Computed values

## GaIr₂SiSr₂ (P4mm)
PET-OMAD-S (machine-learned potential) results
lowest optical phonon at the zone centre (negative if imaginary): 96.85 cm⁻¹

## Br₃Sb (P1̄), under an applied pressure of 1 GPa
rVV10 results
lowest optical phonon at the zone centre (negative if imaginary): 25.87 cm⁻¹

## Ge₂SSn₂Te₃ (R3m)
r2SCAN results
lowest optical phonon at the zone centre (negative if imaginary): 36.19 cm⁻¹
mean lattice thermal conductivity at 300 K: 1.064 W/(m K)
lattice thermal conductivity across the c axis at 300 K: 1.320 W/(m K)
lattice thermal conductivity along the c axis at 300 K: 0.552 W/(m K)
mean lattice thermal conductivity at 300 K with a single isotope of each element: 1.071 W/(m K)

## AuPtRuV (Pmmm), (100)-plane biaxial strain: +3%
MACE-MPA-0 (machine-learned potential) results
lowest optical phonon at the zone centre (negative if imaginary): -60.34 cm⁻¹

## LiO₆ScSn₂ (R3), -2.4% [0001] uniaxial strain
PBEsol results
lowest optical phonon at the zone centre (negative if imaginary): 174.8 cm⁻¹

## GaMg₂NaO₄ (I4̄2m)
PBEsol results
lowest optical phonon at the zone centre (negative if imaginary): 197.1 cm⁻¹

## Rh4Zn3Al (I4/mmm)
HSE06 results
lowest optical phonon at the zone centre (negative if imaginary): 136.9 cm⁻¹

## Cu₂MgRh (I4/mmm)
PBEsol results
lowest optical phonon at the zone centre (negative if imaginary): 157.9 cm⁻¹

## Cd₂Mg₂S₃Se (P3m1)
r2SCAN results
lowest optical phonon at the zone centre (negative if imaginary): 33.55 cm⁻¹
mean lattice thermal conductivity at 300 K: 9.579 W/(m K)
lattice thermal conductivity across the c axis at 300 K: 11.40 W/(m K)
lattice thermal conductivity along the c axis at 300 K: 5.932 W/(m K)
mean lattice thermal conductivity at 300 K with a single isotope of each element: 9.954 W/(m K)

## Co₅Si (Cmmm)
r2SCAN results
remark: doubtful
lowest optical phonon at the zone centre (negative if imaginary): 182.4 cm⁻¹

## Al₃In₉Ru₄ (P1), (001)-plane biaxial strain: +2.4%
r2SCAN results
lowest optical phonon at the zone centre (negative if imaginary): 47.83 cm⁻¹

## B19 IrW, (001)-plane biaxial strain: -0.8%
PET-OMat-S (machine-learned potential) results
lowest optical phonon at the zone centre (negative if imaginary): 87.45 cm⁻¹

## PtV₅ (Cmmm)
HISS results
lowest optical phonon at the zone centre (negative if imaginary): 144.7 cm⁻¹

## LiSe₂Y (P3m1)
PBEsol results
lowest optical phonon at the zone centre (negative if imaginary): 105.9 cm⁻¹
mean electronic relative permittivity: 6.034
long-wavelength refractive index (mean over directions): 2.456
birefringence (extraordinary less ordinary index): -0.387

## Cd₃Se₃TeZn (Pm), (010)-plane biaxial strain: -1.6%
HSE06 results
lowest optical phonon at the zone centre (negative if imaginary): 36.01 cm⁻¹

## B₂FeRuSr (I4̄m2)
PBEsol results
lowest optical phonon at the zone centre (negative if imaginary): 95.24 cm⁻¹

## LaPdRhTi₂ (I4mm)
HSE06 results
lowest optical phonon at the zone centre (negative if imaginary): 101.8 cm⁻¹

## Na2ThAs2 (P-3m1), +1.2% biaxial strain in the (11-20) plane
PET-OMat-S (machine-learned potential) results
lowest optical phonon at the zone centre (negative if imaginary): 94.68 cm⁻¹

## PtSSe₃Ti (Pm)
optB88-vdW results
lowest optical phonon at the zone centre (negative if imaginary): 87.81 cm⁻¹

## Mo₅Ta (P2/m), uniaxially strained by +2% along [100], zero transverse strain
CHGNet 0.3.0 (machine-learned potential) results
lowest optical phonon at the zone centre (negative if imaginary): 49.00 cm⁻¹

## Al₃As₂Bi₂Ga (P3m1), constrained to the GaAl₃As₂Sb₂ lattice
PET-MAD-S 1.6 (machine-learned potential) results
lowest optical phonon at the zone centre (negative if imaginary): 32.66 cm⁻¹

## Ga₃Ru₂Sr (P6/mmm)
PBEsol results
lowest optical phonon at the zone centre (negative if imaginary): 70.40 cm⁻¹

## PdAuIn2 (P4/mmm)
SevenNet-l3i5 (machine-learned potential) results
remark: doubtful: it relaxed to a cell whose proportions differ from the given one's by over 8%
lowest optical phonon at the zone centre (negative if imaginary): 37.27 cm⁻¹

## Cu₃Ir₂Pt (P6̄m2)
r2SCAN results
lowest optical phonon at the zone centre (negative if imaginary): 40.82 cm⁻¹

## O₄SnTi (I4₁/amd)
PBEsol results
lowest optical phonon at the zone centre (negative if imaginary): -107.8 cm⁻¹

## C₅Si₂Ta₂Ti (P3m1), (112̄0) plane strained biaxially by -4.5%, remaining dimensions unchanged
PET-OMAD-S (machine-learned potential) results
lowest optical phonon at the zone centre (negative if imaginary): 56.24 cm⁻¹

## 3R-AlCuO₂
PET-OMat-S (machine-learned potential) results
lowest optical phonon at the zone centre (negative if imaginary): 145.6 cm⁻¹
mean lattice thermal conductivity at 300 K: 48.51 W/(m K)
lattice thermal conductivity across the c axis at 300 K: 42.44 W/(m K)
lattice thermal conductivity along the c axis at 300 K: 60.64 W/(m K)
mean lattice thermal conductivity at 300 K with a single isotope of each element: 49.12 W/(m K)
measured: thermal conductivity 3.5 W/(m K) (delafossite, 298 K, bulk material), thermal conductivity 3.5 W/(m K) (delafossite, 298 K)

## HgSe₂Zn (Cm), +2% [001] uniaxial strain
SOGGA11 results
lowest optical phonon at the zone centre (negative if imaginary): 25.56 cm⁻¹

## BaKNaSn (F4̄3m)
PBEsol results
lowest optical phonon at the zone centre (negative if imaginary): 83.73 cm⁻¹

## AgF₆GaSn (P3)
PBEsol results
lowest optical phonon at the zone centre (negative if imaginary): 70.67 cm⁻¹
mean electronic relative permittivity: 3.216
long-wavelength refractive index (mean over directions): 1.793
birefringence (extraordinary less ordinary index): -0.100

## H₆LiNa₂Rh (P3̄m1), (0001)-plane biaxial strain: -0.8%
r2SCAN results
lowest optical phonon at the zone centre (negative if imaginary): 137.3 cm⁻¹

## AgF₆GeTl (P312)
r2SCAN results
lowest optical phonon at the zone centre (negative if imaginary): -25.33 cm⁻¹
mean electronic relative permittivity: 2.354
long-wavelength refractive index (mean over directions): 1.534
birefringence (extraordinary less ordinary index): -0.025